DFT results

1. PtAgHg3Cu3 in Pmmm, No. 47: r2SCAN+SOC (remark: doubtful: it includes the strain energy of another functional's geometry) PtHg4Cu3–PtAg4Cu3 mixing energy (Pmmm endmembers as reference) -11.11 meV per atom